hydroxylated m-HfO2(-111) surface (OH coverage: 2.3 nm⁻² terminal, 2.3 nm⁻² bridging), band of the O-H stretch of hydrogen-bonded OH bonded to two Hf (one mode per cell) at the reacting site after the step O-H* + O-HfCl3* → (O)2HfCl2* + HCl (earlier: HfCl4 binds at O-H and loses Cl as HCl), lateral cell size 1.3 nm² by PBEsol (remark: such values missed their lab check in r2SCAN+rVV10; the product may have lower forms) => harmonic wavenumber 2685 cm-1
gas-phase ion-pair process e + S2F2 → SF⁺ + SF⁻ + e, parent molecule: disulfur difluoride by ωB97M-V//ωB97X-D3(BJ) (remark: not checked against measurements) => thermochemical threshold energy at 0 K 11.22 eV
non-crystalline InGaZnO4, O atom (of a hydroxyl; neighbours Ga at 1.85 Å (which has 4 O), Ga at 2.01 Å (6 O); H at 1.006 Å; 1.01 Å from the defect) at interstitial H (charge -1; as a hydroxyl; nearest metals Ga at 2.2 Å, Ga at 2.5 Å, Ga at 2.7 Å, Zn at 2.8 Å and In at 3.0 Å) by HSE06 ΔSCF on r²SCAN geometries (remark: a learned potential made the glass; metals trap two of the electrons, and in HSE06 such forms are almost never as stable as charge +1; includes a lasting rearrangement of the glass; without the cell's charged background, about 0.2 eV higher per unit of positive charge) => core-level O 1s binding-energy shift (relative to its element's mean in the defect-free film) 0.18 eV
NH_ads + O_ads -> OH_ads + N_ads on CoSi(100) (mixed Co/Si-terminated) by r²SCAN+rVV10//rev-vdW-DF2 (remark: not checked against measurements; the energy of spin polarization is rev-vdW-DF2's; the slab's lower magnetic state isn't used) => reaction energy (each species adsorbed separately) 0.34 eV
rhodium (Rh) [Fm-3m, No. 225], ledge along [011] on the (100)-oriented surface, one atomic layer in height, derived from (3 -1 1) without reconstruction, steps separated by terraces of width 4.0 Å by r²SCAN+rVV10 on rescaled PBEsol geometries (remark: such dipoles came out smaller than the few measured ones) => step dipole moment per period (positive if it lowers the work function) 0.105 D
monoclinic gallium oxide, C_{O}-H_{i} complex, charge +1, at a 3-fold site of O, C1 symmetry, local vibrational mode: the 3rd highest of 4, a bend or wag of H across its bond to O by HSE06 at r²SCAN's lattice => harmonic wavenumber (80-site cell, one k-point) 1336 cm-1
O-site F in amorphous Ga-Zn mixed oxide ([Ga]:[Zn] = 2:1), at an O site with original Ga–O bonds of 1.85 and 2.03 Å and Zn–O bonds of 2.12 and 2.15 Å by HSE06 (remark: a learned potential made the glass; not checked against measurements; one site in one model) => reaction energy of filling the O vacancy (negative if favourable) (from ½F2, charge 0 when empty and +1 when filled, Fermi level at the conduction band minimum) -4.19 eV, reaction energy of filling the O vacancy (negative if favourable) (from ½F2, charge +2 when empty and +1 when filled, Fermi level at the conduction band minimum) -4.88 eV
amorphous InGaZnO_x (In/Ga/Zn molar ratio 3/2/1), O atom (bonded to 3 In and 1 Ga; 3.30 Å from the defect) at interstitial H (charge -1; as a hydroxyl; nearest metals Zn at 2.5 Å, Ga at 2.5 Å, In at 2.7 Å, In at 2.8 Å and Ga at 3.0 Å) by HSE06 on r²SCAN geometries (remark: such values missed their lab check; a learned potential made the glass; metals trap two of the electrons, and in HSE06 such forms are almost never as stable as charge +1) => quadrupole coupling C_Q of ¹⁷O 2.92 MHz
Ir [Fm-3m], free-standing 1.16 nm thick (100) film, 6 atomic layers, with 6.7 H atoms/nm² adsorbed in an ordered layer on the top face, 300 K, current along [011] by r²SCAN (remark: not checked against measurements) => ballistic conductance per width 20.8 G₀/nm, ballistic conductance per cross-sectional area 1.39 ×10¹⁵ S/m², ratio to the bulk's ballistic conductance per area 0.694, ratio to the bulk's conductivity (at the same constant relaxation time) 0.508, ratio to the clean film's ballistic conductance (along the same crystal direction) 0.821
an intermediate of the gas-phase ligand exchange RhCl3 + Al(C2H5)3 → Rh(C2H5)Cl2 + Al(C2H5)2Cl, singlet, with both the old and the new bonds by PBE0-D3(BJ)//ωB97X-D3(BJ) (remark: not checked against measurements; a ground state's spin is unsure) => enthalpy at 298 K relative to the separated reactants -308.0 kJ/mol
α-cristobalite SiO2(101) with 4.9 single silanols per nm², Al atom (bonded to 3 Cl, and to O of the surface) of intact adsorbed Al2Cl6, coverage 0.61 per nm² by r²SCAN ΔSCF on r²SCAN+rVV10 geometries (remark: not checked against measurements; partly dissociated, with a bond stretched by over 18%; at best metastable, as a reacted form is lower) => core-level Al 2p3/2 binding-energy shift (relative to Al bonded to 4 Cl in gaseous Al2Cl6) -0.96 eV, initial-state part of the Al 2p3/2 shift (relative to Al bonded to 4 Cl in gaseous Al2Cl6) -0.46 eV, final-state (screening) part of the Al 2p3/2 shift (relative to Al bonded to 4 Cl in gaseous Al2Cl6) -0.50 eV
the reaction Mo(CO)6(g) → Mo(s) + 6 CO(g) by CCSD(T) with measured sublimation enthalpies => reaction enthalpy at 298 K 2.57 eV
B in place of one N atom 4.3 Å below the TiN(100) surface by RPBE on rescaled rev-vdW-DF2 geometries (remark: the same calculation in rev-vdW-DF2 missed its lab check on pure metals) => substitution energy (B taken from gaseous BH3 minus 3/2 H2, N returned to gaseous NH3 minus 3/2 H2) 0.30 eV
intermediate in the aqueous cleavage of the Si-O bond of SiH(SiH3)2-OH (a cluster model of silicon) by F⁻, 3 further explicit waters, etchant at 1 mol/L, associative path; at this point: adduct by B3LYP-D4/C-PCM => Si-O distance (bond to the leaving group) 1.882 Å, Si-F distance (new bond) 1.794 Å, angle between the new bond and the bond to the leaving group 175 degrees
isolated neutral Ne–W diatomic system, lowest electronic state found, head-on collision, vs. center-of-mass energy by scalar-relativistic r²SCAN (remark: not checked against measurements; lacks spin-orbit coupling, which matters here) => distance of closest approach (at 1 eV) 2.135 Å, distance of closest approach (at 3 eV) 1.788 Å, distance of closest approach (at 10 eV) 1.475 Å, distance of closest approach (at 30 eV) 1.227 Å, distance of closest approach (at 100 eV) 0.943 Å, distance of closest approach (at 300 eV) 0.718 Å
charge-compensated W-doped polar orthorhombic Hf0.5Zr0.5O2 (Pca2_1) with W on 6.25% and vacancies on 3.12% of the cation sites, zero stress, single Zr15Hf14W2O64 SQS, homogeneous polarization switching via the tetragonal phase by r²SCAN+rVV10 (remark: the tetragonal structure is distorted) => volume per cation site (at the transition state) 33.47 Å³, calculated band gap (at the transition state) 3.1 eV